Simulation summary

CH3CH(C)NC(CH3)N adsorbed on Co(0001) / RPBE//rev-vdW-DF2 (remark: the same calculation in rev-vdW-DF2 missed its lab check) / formation energy w.r.t. CH4(g) + NH3(g) + H2(g): 7.31 eV
clean (100) surface of silicon with buckled dimers in a p(2×2) arrangement, one impact of a neutral 25 eV He atom, incident along the normal, on a line that passes 1.79 Å from Si at the top and 0.84 Å from Si 1.4 Å below the top, slab at 0 K, depths below the host's highest atom, negative above it / r2SCAN molecular dynamics (remark: one trajectory, not a mean) / projectile KE after 453.6 fs: 0.35 eV
dissociation of an isolated SnHCl3 molecule into SnCl3 and H⁻ upon capture of a free electron / PBE0-D3(BJ)//ωB97X-D3(BJ) (remark: not checked against measurements) / thermochemical threshold at 0 K: 2.21 eV
vacuum-separated HfO2 (100) slab containing 6 cation planes and constructed from the non-centrosymmetric orthorhombic structure (space group Pca2_1), polar axis c, with 1 × (O added as a peroxide) on each face per 25 Å² cell / HSE06 on r2SCAN+rVV10 geometries (remark: not checked against measurements; the k-mesh can miss a band edge) / E_vac − E_CBM(bulk) averaged over both faces: 2.44 eV
MoCl5(g) + 13/4 SiH2I2(g) → MoSi2(s) + 5/4 SiCl4(g) + 13/2 HI(g) / ωB97M(2) with measured sublimation enthalpies and rev-vdW-DF2's formation energy of the solid (remark: the same calculation in ωB97M-V missed its lab check) / heat of reaction at 298 K (ΔH): -2.13 eV
amorphous SiO2 with 4.1 OH per nm², reaction [C7H17NO2Si]H* + MoO2Cl2 → [C7H17NO2Si]MoO2Cl* + HCl at a full inhibitor layer of (3-aminopropyl)triethoxysilane (bound by APTES + H* → SiC7H18NO2* + C2H6O; 1.4 per nm²), less one molecule per cell,, 1.45 nm² cell, gas at 10 Pa / transition-state theory on ωB97M-V//r2SCAN+rVV10 (remark: not checked against measurements; one patch of a glass that a learned potential made; the slab has a lower form; with estimated vibrations) / Arrhenius activation energy of the reaction from the adsorbed state at 400 °C: 1.43 eV / log k (base 10, k in s⁻¹) for the surface reaction from the adsorbed state at 400 °C: 3.3 / log10(k_rev/s⁻¹) at 400 °C: 10.9 / log10 of the reaction probability at 400 °C: -5.5
the reaction SiH3N(C(CH3)(NCH3))(CH3)* → SiH2N(C(CH3)(NCH3))(CH3)* + H* on Ni-terminated δ-Ni2Si(100) (axes b < a < c) / rev-vdW-DF2 (remark: this method missed its lab check; it probably has a faster way to split) / activation energy from the adsorbed reactant: 0.01 eV / energy of the activated complex relative to the reactant in the gas phase: -2.81 eV
gaseous ZnC10H23NO in the saturated vapor over solid Zn2(C8H18NO)2(Et)2 (C8H18NO has SMILES CC(CN(C)C)C(C)(C)[O-]), molecular crystal, space group P21/c, 2 formula units per primitive cell / r2SCAN+rVV10//rev-vdW-DF2 (remark: the same calculation in rev-vdW-DF2 missed its lab check on differences between like compounds; melting and decomposition are ignored) / mole fraction in the saturated vapor at a total pressure of 1 Torr: 0.00029
monoclinic InGaZnO4 (IGZO) [P2/m], vacancy-Ga pair (V_O–Ga_Zn), with its cations ordered, on the O site with 3 In + 1 Zn neighbours at a mean 2.12 Å, net spin 0 μB at charge +3 and 1 μB at charge +2 / HSE06 (remark: one charge is never the lowest (negative U); the pair isn't bound at some charges) / mass-weighted structural difference ΔQ = (Σ m_i ΔR_i²)^½ between charge states +3 and +2: 3.55 amu^½ Å / largest atomic displacement between the +3 and +2 charge states: 0.17 angstrom
pre-reactive complex for the oxidative addition reaction PtCl2(CO) + SiH2Cl2 → PtH(SiHCl2)Cl2(CO) in the gas phase, singlet / PW6B95-D3(BJ)//ωB97X-D3(BJ) (remark: not checked against measurements) / enthalpy relative to the separated reactants at 298 K: -83.7 kJ mol⁻¹
gaseous MnH(CO)4⁻, doublet, anion of: tetracarbonylhydridomanganese / ωB97X-D3(BJ) / E_ZPE: 1.087 eV
COOH* → CO2* + H* on Co/Si-terminated CoSi(100) / r2SCAN+rVV10//rev-vdW-DF2 (remark: the same calculation in rev-vdW-DF2 missed its lab check; the slab's lower magnetic state isn't used) / activation energy from the adsorbed reactant: 1.28 eV
amorphous Al2O3 with 7.2 OH per nm², reaction O-H* + MoO2Cl2 → O-MoO2Cl* + HCl at a full inhibitor layer of aniline (bound by aniline + OH* → C6H6N* + H2O; 4.5 per nm²), 1.11 nm² cell / rev-vdW-DF2//r2SCAN+rVV10 (remark: not checked against measurements; an unconfirmed saddle; one patch of a glass that a learned potential made; the slab has a lower form) / TS energy relative to separated reactants: 1.67 eV / activation barrier from the adsorbed state: 1.93 eV
F-loss channel forming NbF3(NCO)⁻ in DEA to gaseous NbF4(NCO) / ωB97M-V//ωB97X-D3(BJ) (remark: not checked against measurements; a ground state's spin is unsure; spin-contaminated) / thermochemical threshold at 0 K: 3.31 eV
wurtzite GaN with Zn on 12.5% of the cation sites and Mo on 4.17% of the cation sites, stress-free, one quasi-random Ga40Zn6Mo2N48 cell / LDA (remark: not checked against measurements) / a lattice parameter: 3.174 angstrom / lattice parameter c: 5.154 angstrom
orthorhombic LuCd3 [Cmcm], r2SCAN structure, axes c < a < b / PBEsol / ρλ along the a axis at constant λ: 21.8 ×10⁻¹⁶ Ω m² / b-axis ρ₀λ figure of merit in the constant-mean-free-path approximation: 16.8 ×10⁻¹⁶ Ω m² / ρ₀λ product along c (constant mean free path approximation): 11.3 ×10⁻¹⁶ Ω m² / ρ×λ figure of merit (constant mean free path, from the isotropic average of the conductivity tensor): 15.5 ×10⁻¹⁶ Ω m²
HfO2 (Pca2₁) doped with Ce at 6.25% of the cation sublattice, (111) film at -2% biaxial strain, one quasi-random Hf30Ce2O64 cell, uniform polarization reversal with oxygen crossing the cation planes, through Pbcm / PBEsol (remark: the same calculation in r2SCAN+rVV10 missed its lab check; real films switch at far lower fields) / intrinsic E_c from the steepest slope of the path (forward): 19.5 MV/cm / E_c,int from the path's maximum slope, backward direction: 18.4 MV/cm
O vacancy with added H near the amorphous SiO2/amorphous InGaZnO4 interface, 2.2 Å into the amorphous InGaZnO4 from interface 2 / HSE06 (remark: one site in one model; the defect moves or rebonds away from this site; an unsure charge correction; a lower structure may be missing; the passivant doesn't stay bonded at the defect; binding against interstitial H probably comes from the glass's unlike sites, not an attraction; includes a wider rearrangement of the stack; not checked against measurements) / binding energy versus interstitial H 6.0 Å into amorphous InGaZnO4, positive if bound, E_F at the center of the a-InGaZnO4 band gap: 0.37 eV
interstitial N in a stack of amorphous HfO2 and amorphous SiO2 between TiN(001) electrodes with 1.7 more O per nm², 2.1 Å from the electrode's outer plane at interface 1 (with the amorphous HfO2), 8.6×10¹³ per cm² / HSE06 (remark: one site in one model; the defect moves or rebonds away from this site; includes a wider rearrangement of the stack; not checked against measurements) / formation energy with E_F at the electrode Fermi level, relative to N2 molecules: -1.31 eV
non-crystalline In-Zn oxide of metal composition In:Zn = 2:1, In atom (bonded to 5 O; to 6 O without the defect; 2.25 Å from the defect) at an O vacancy (charge 0; the missing O was bonded to 3 In; nearest metals In at 1.6 Å, In at 2.0 Å, In at 2.3 Å, In at 3.6 Å and In at 3.6 Å) / LAK on r2SCAN geometries (remark: such values missed their lab check, which had only other elements; a learned potential made the glass; it may ionize in a larger cell) / C_Q(¹¹⁵In): 177 MHz
(Zn, O)-codoped Al0.75Sc0.25N in the layered hexagonal structure (buckling fixed at zero, 8.33% cation and 8.33% anion substitution, respectively), stress-free, one quasi-random Al32Sc12Zn4N44O4 cell / HSE06 on r2SCAN+rVV10 geometries (remark: not checked against measurements) / valence-band-edge shift from the wurtzite phase, referenced to the anions: 0.95 eV / E_CBM − E_CBM(wurtzite), aligned at the anions: -0.40 eV
clean Si(001)-(2×1) apart from the reaction site, reaction SiH2* → SiH* + H* (decomposition of an adsorbed fragment; the group's H moves to a surface Si atom that is bonded to its site) bridging neighbouring atoms of two dimers in one row (Ge and Ge), 2.36 nm² cell / rev-vdW-DF2//r2SCAN+rVV10 (remark: r2SCAN+rVV10 missed its lab check on barriers; a state with two lone dangling bonds may have a lower, spin-polarized form) / activation energy E_a: 0.73 eV / activation energy for the back reaction: 0.78 eV
a shorted capacitor of tetragonal (P4mm) PbTiO3 (001) between Cu(001) electrodes, 17 cation planes thick, ending in PbO, fcc Cu strained to fit the film, abrupt single-domain model / r2SCAN+rVV10 (remark: not checked against measurements; the electrode is strained by up to 8.7%; a band edge is near the Fermi level in r2SCAN+rVV10, so carriers may spill into the film) / out-of-plane electric field E_film (negative if opposed to the polarization P): -3.3 MV/cm
antiferrodistortive strontium titanate, Ti-site vacancy, charge -3, spin 1/2, about C1 symmetry, nucleus: Ti with 6 O at 1.85 to 2.07 Å, 3.94 Å from the atom with the most spin / r2SCAN on HSE06 geometries (remark: this charge is never the stable one; some of the distortion may be the host's own; in a test radical the isotropic part was over 25% off the all-electron value) / ⁴⁷Ti Fermi contact term a_iso: 1.80 MHz / axial component of the ⁴⁷Ti hyperfine tensor, (A∥ − a_iso)/2: -0.32 MHz